Calculated properties

formula & system & functional & remark & shortest bond length Ge-Ge [Å] & longest bond length Ge-Ge [Å] & bond length Ge-C (to the adsorbate) [Å] \\
\hline
bare Ge(100), with buckled dimers (p(2×2)) & surface Ge atom (bonded to 3 Ge, and to C of the adsorbate; 0.4 Å below the adsorbate-free surface's top heavy atom) beside reacted Pt(MeCp)Me3 (split into C8H13Pt (on Ge) and CH3 (on Ge)), coverage 0.78 per nm² & r²SCAN+rVV10 & other products may be lower & 2.46 & 2.59 & 1.98 \\